Simulation summary

zinc-blende BN, Y replacing B, charge q = 0, n_def = 1×10²⁰ cm⁻³; r2SCAN + T-matrix and Boltzmann transport (remark: this method missed its lab check); lattice thermal conductivity at 300 K with defect scattering from the mass difference only: 343 W/m·K; LTC at 300 K with the defect modelled solely by changes in interatomic force constants: 291 W/m·K
intermetallic Pd₂In₃ (#164), (112̄0)-oriented single crystal, current direction [0001], completely diffuse boundary scattering at the surfaces; r2SCAN + a Boltzmann size-effect model (remark: not checked against measurements; its bulk resistivity comes from a calculation that missed its lab check); ρ(295 K) of a square wire, w = h = 5 nm: 35.1 micro-ohm cm; ρ(295 K) of a square wire, w = h = 10 nm: 24.8 micro-ohm cm; ρ(295 K) of a square wire, w = h = 20 nm: 18.7 micro-ohm cm
Al(N(CH₃)₂)3F(ads) on Al₃Ti(110) (Al termination); rev-vdW-DF2 (remark: this method missed its lab check); formation energy with Al(s), CH₄(g), NH₃(g), HF(g) and H₂(g) as reference species: 0.78 eV
gaseous ZnS, name: zinc monosulfide; CCSD(T)//ωB97X-D3(BJ) (remark: not checked against measurements); vertical ionization energy: 8.73 eV; IP_ad: 8.67 eV; vertical EA: 2.23 eV; vertical detachment energy (VDE) of the anion: 2.31 eV
polar orthorhombic Hf₀.₅Zr₀.₅O₂ with Ge substituting for 3.12% of the cations, σ = 0, single SQS configuration, Zr₁₆Hf₁₅GeO₆₄; DFT (PBEsol); average low-frequency dielectric constant at constant strain: 24.5; static relative permittivity εr along the long axis a at constant strain: 21.0; εb at fixed strain (static): 27.0; low-frequency dielectric constant along [001], the polar axis, at constant strain: 25.5
a-HfO₂ (6.7 OH/nm²), reaction O-H* + Hf(NMe2)4 → O-Hf(NMe2)3* + HNMe2 (Hf(NMe2)4 = tetrakis(dimethylamido)hafnium) at a full inhibitor layer of pivalic acid (bound by tBuCOOH + OH* → C5H9O2* + H2O; 3.3 per nm²), less one molecule per cell,, A = 1.19 nm² per cell; r2SCAN+rVV10 (remark: one patch of a glass that a learned potential made); d(H–N) of the reacting pair at the TS: 1.05 Å; d(Hf–O) of the reacting pair at the TS: 3.07 Å; d(O–H) of the reacting pair at the TS: 1.66 Å; d(Hf–N) of the reacting pair at the TS: 2.26 Å
intermetallic Cu₅Zn₈ (#217); RPBE//rev-vdW-DF2 (remark: not checked against measurements); heat of formation: -0.10 eV per atom [expt.: formation enthalpy = -158 kJ/mol (298 K)]
amorphous mixed oxide of indium, gallium and zinc in the atomic proportions 3:2:1, O atom (bonded to 1 In, 1 Ga and 1 Zn at 1.92 to 2.06 Å), quenched, defect-free, sample ID 2; r2SCAN with semicore states (remark: such values missed their lab check; a learned potential made the glass); C_Q(¹⁷O): 4.48 MHz
O_i in a-Ga₂O₃, at a site where it rests at charge 0 as a peroxide ion, with O bonded to Ga at 2.14 Å, Ga at 2.16 Å, and O bonded to Ga at 1.84 Å; hybrid DFT (HSE06) (remark: a learned potential made the glass; not checked against measurements, and a related check on crystals missed; a single hole may be bound too weakly; one site in one model); Ec − ε(−/0): 1.20 eV; Ec − ε(2−/−): 2.20 eV; acceptor ionization energy (−/0): 2.43 eV; ε(2−/−) − Ev: 1.43 eV
gas-phase dissociative ionization e⁻ + SnEt → Sn + C2H5⁺ + 2 e⁻; B2GP-PLYP-D3(BJ)//ωB97X-D3(BJ) (remark: not checked against measurements; an atom's spin-orbit lowering may be too small); 0 K thermochemical threshold energy: 10.12 eV
pristine α-Al₂O₃(0001), top Al atom (originally bonded to 3 O) carrying 2 acnac (the surface has 2 H on its O atoms; acnac = 4-iminopent-2-en-2-olate), surface area of 1.37 nm² per cell; r2SCAN+rVV10 (remark: a state may be metastable; crowded by its periodic images); Al Bader charge: 2.60 e; Q_Bader(ligands, total): -1.73 e; outward displacement Δz of the aluminum atom: 1.07 Å; shortest bond distance from the Al atom to the surface: 1.81 Å; number of bonds still linking the Al atom to the surface: 3
H2O2 adsorbed on fluorinated rutile TiO2(110), with 5.2 terminal F and 5.2 bridging F per nm², coverage 0.87 per nm², intact; r2SCAN+rVV10 (remark: not checked against measurements; depends on the slab's thickness; the surface is metastable, as it has a lower form); E_ads (negative for stable adsorption): -0.52 eV
beta-Si3N4 (P63/m), P on N's site, charge -1, spin 1/2, on the N site with 3 Si at a mean 1.74 Å, about C1 symmetry, nucleus: N with 3 Si at 1.70 to 1.76 Å, 1.76 Å from the atom with the most spin; r2SCAN on HSE06 geometries (remark: this charge is never the stable one; in a test radical the isotropic part was over 25% off the all-electron value); ¹⁴N Fermi contact hyperfine constant: 49.5 MHz; nitrogen-14 anisotropic hyperfine parameter (A∥ − a)/2: 1.61 MHz
the reaction SiHN(C(CH3)(NCH3))(CH3)* → SiN(C(CH3)(NCH3))(CH3)* + H* on Si-terminated CoSi2(111); harmonic transition-state theory on optB88-vdW//rev-vdW-DF2 (remark: the same calculation in rev-vdW-DF2 missed its lab check on barriers); base-10 logarithm of the forward reaction rate constant in s⁻¹ at 200 °C: 2.5; base-10 logarithm of the forward reaction rate constant in s⁻¹ at 300 °C: 4.4; base-10 logarithm of the forward reaction rate constant in s⁻¹ at 400 °C: 5.7; log10 of the reverse rate coefficient in s⁻¹ per surface site at 300 °C, for unit coverages of the reacting species: 2.3
amorphous In-Ga-O with In:Ga = 2:1, O vacancy (charge +1; the missing O was bonded to 4 In; nearest metals In at 2.1 Å, In at 2.2 Å, In at 2.4 Å, In at 2.5 Å and Ga at 3.4 Å); HSE06 on r2SCAN geometries (remark: not checked against measurements; a learned potential made the glass; it may ionize in a larger cell; this form is never the stable one in HSE06); rms width of the whole ESR spectrum from In, Ga and H hyperfine coupling: 190.4 mT; root-mean-square width of the entire electron spin resonance spectrum arising from indium, gallium and hydrogen hyperfine interactions (neglecting the nucleus that broadens it most): 97.5 mT; participation ratio (PR) of the spin density as a fraction of a roughly 180-atom cell: 0.098
Si-N bond scission by aqueous HF in SiF₃-N(SiH₃)₂ (a model cluster for Si3N4), associative pathway, 3 additional explicit waters, etchant concentration 1 mol/L; ωB97M-V/SMD//B3LYP-D4 (remark: this method missed its lab check; ωB97M-V's Si-N barriers are far below those from measured etch rates); gas-phase electronic contribution to the activation free energy at 25 °C: -2.4 kJ mol⁻¹; implicit solvation contribution to the free energy barrier at 25 °C: -19.7 kJ mol⁻¹; zero-point component ΔE_ZPE of the Gibbs activation energy at 25 °C: 1.9 kJ mol⁻¹; thermal enthalpy contribution to the Gibbs free energy of activation at 25 °C: 0.0 kJ mol⁻¹; −TΔS contribution to ΔG‡ at 25 °C: 54.1 kJ mol⁻¹